According to PBEsol, the (100) facet of tetragonal ordered Sr0.5Ca0.5TiO3 [I-42m, no. 121] (5.4 Å thick) has a conduction band minimum below the vacuum level of 2.4 eV.